Calculated properties

With vdW-DF-cx, we obtain for the (110) surface of Sc2InN3 in I4/mmm (4.5 Å film) a calculated band gap of 1.1 eV.
Calculations on L21 Ni2MnSb with GGA-PBEsol yield an electronic density of states near the Fermi level (within about 0.2 eV) of 0.551 states/eV per atom, a mean magnitude of the group velocity on the Fermi surface of 4.528 10⁵ m/s, a spin polarization ratio near the Fermi energy of -10.12 % and a largest local spin magnetic moment μ_spin of 3.478 μ_B.
Calculations on the (11-20) surface of HfZrNi2Sn2 in R3m (6.5 Å film) with GGA-PBE yield an E_vac − E_F of 4.3 eV.
Calculations on a (100) film of HfSi (about 10 Å thick, with Zr for the outermost Hf) with GGA-PBEsol yield an electronic density of states near the Fermi level (within about 0.2 eV) of 0.561 states/eV per atom.
Calculations on Al2CS in P3m1 with MACE-MPA-0+D3(BJ) (machine-learned potential) yield a G_Hill of 54.70 GPa, a modulus of elasticity (Hill average) of 140.7 GPa, an elastic modulus C11 of 240.4 GPa, an elastic modulus C12 of 101.5 GPa, an elastic modulus C13 of 33.35 GPa and an elastic modulus C33 of 190.9 GPa.
With r²SCAN, we obtain for Si5GeN8 in Cc a unit-cell edge length a of 7.805 angstrom, a b-axis length of 13.56 angstrom, a cell parameter along the c axis of 5.675 angstrom and a β (conventional cell) of 90.60 °.
In experiments on GeSe2 (phase not stated), the formation enthalpy is -93.2 kJ/mol (298.15 K). With GGA-PBEsol, we obtain for GeSe2 in P3_121 an E_form of -0.1 eV/atom.
With r2SCAN+D3(BJ)-ATM, we obtain for SnZnMgO4 in Imma a G_Hill of 62.57 GPa, a modulus of elasticity (Hill average) of 167.1 GPa, a highest zone-center phonon frequency of the computed cell of 720.1 cm⁻¹, a ΔH_mix relative to Zn2SnO4 (Fd-3m) and Mg2SnO4 (Fd-3m) of -0.883 meV/atom, a Poisson's ratio (Hill) of 0.335 and a v_L (polycrystal) of 6.647 km s⁻¹.